Calculated properties

We ran DFT (r2SCAN) on NaPb4B3N6 (space group Im-3m) and found that its Poisson's ratio (Hill average) is 0.307, its longitudinal speed of sound in a polycrystal is 4.194 km/s, its transverse speed of sound in a polycrystal is 2.212 km/s and its elastic Debye temperature is 295.3 K.

We ran DFT-PBEsol on TaRuFeAl (space group F-43m) and found that its Poisson's ratio (Hill average) is 0.264, its longitudinal speed of sound in a polycrystal is 6.208 km/s, its transverse speed of sound in a polycrystal is 3.514 km/s and its elastic Debye temperature is 488.5 K.

We ran BEEF-vdW on Sr2ZnSeO6 (space group Fm-3m) and found that its Poisson's ratio (Hill average) is 0.267, its longitudinal speed of sound in a polycrystal is 6.099 km/s, its transverse speed of sound in a polycrystal is 3.441 km/s and its elastic Debye temperature is 494.6 K.

We ran DFT-PBEsol on Ni5PdFe2 (space group I4/mmm) and found that its Poisson's ratio (Hill average) is 0.295, its longitudinal speed of sound in a polycrystal is 6.138 km/s, its transverse speed of sound in a polycrystal is 3.311 km/s and its elastic Debye temperature is 491.1 K.

We ran hybrid DFT (HSE06) on CsRbMgI4 (space group I4mm) (remark: doubtful: two programs disagree under PBEsol) and found that its Poisson's ratio (Hill average) is 0.309, its transverse speed of sound in a polycrystal is 1.163 km/s and its elastic Debye temperature is 108.3 K.

We ran DFT-PBEsol on TiTaMoCo (space group F-43m) and found that its Poisson's ratio (Hill average) is 0.302, its longitudinal speed of sound in a polycrystal is 5.643 km/s, its transverse speed of sound in a polycrystal is 3.007 km/s and its elastic Debye temperature is 410.3 K.

When FeCo2Ni5 (space group Cmmm) is calculated with DFT (r2SCAN), the Poisson's ratio (Hill average) is 0.324, the longitudinal speed of sound in a polycrystal is 5.996 km/s, the transverse speed of sound in a polycrystal is 3.061 km/s and the elastic Debye temperature is 462.6 K.

When FeCuSb2Te2 (space group Pmc2_1) is calculated with DFT (r2SCAN) (remark: not the ground state), the Poisson's ratio (Hill average) is 0.316, the longitudinal speed of sound in a polycrystal is 3.611 km/s, the transverse speed of sound in a polycrystal is 1.873 km/s and the elastic Debye temperature is 203.1 K.

When InGaS2 (space group C2/c) is calculated with DFT-PBEsol (remark: doubtful), the Poisson's ratio (Hill average) is 0.293, the transverse speed of sound in a polycrystal is 1.603 km/s and the elastic Debye temperature is 186.9 K.

When Ni6In2N (space group Fm-3m) is calculated with DFT-PBEsol, the Poisson's ratio (Hill average) is 0.353, the longitudinal speed of sound in a polycrystal is 5.273 km/s, the transverse speed of sound in a polycrystal is 2.515 km/s and the elastic Debye temperature is 370.7 K.

When Y4RhAl (space group F-43m) is calculated with hybrid DFT (HSE06), the Poisson's ratio (Hill average) is 0.290.

When CaCu3Ge4O12 (space group Im-3) is calculated with DFT-PBEsol, the Poisson's ratio (Hill average) is 0.257, the longitudinal speed of sound in a polycrystal is 7.850 km/s, the transverse speed of sound in a polycrystal is 4.489 km/s and the elastic Debye temperature is 702.1 K.

We ran hybrid DFT (HSE06) on Be3Mn4Si3O12Se (space group P-43n) (remark: not the ground state) and found that its Poisson's ratio (Hill average) is 0.326, its longitudinal speed of sound in a polycrystal is 7.378 km/s, its transverse speed of sound in a polycrystal is 3.749 km/s and its elastic Debye temperature is 537.0 K.

When Cs2InCrCl6 (space group Fm-3m) is calculated with DFT-PBEsol (remark: not the ground state), the Poisson's ratio (Hill average) is 0.298, the longitudinal speed of sound in a polycrystal is 3.197 km/s, the transverse speed of sound in a polycrystal is 1.715 km/s and the elastic Debye temperature is 185.7 K.

When Nb4MnFe5Al2 (space group Amm2) is calculated with DFT (r2SCAN), the Poisson's ratio (Hill average) is 0.246, the longitudinal speed of sound in a polycrystal is 6.562 km/s, the transverse speed of sound in a polycrystal is 3.809 km/s and the elastic Debye temperature is 524.3 K.

When FeCoB2 (space group Amm2) is calculated with DFT-PBEsol, the Poisson's ratio (Hill average) is 0.302, the longitudinal speed of sound in a polycrystal is 8.253 km/s, the transverse speed of sound in a polycrystal is 4.394 km/s and the elastic Debye temperature is 742.4 K.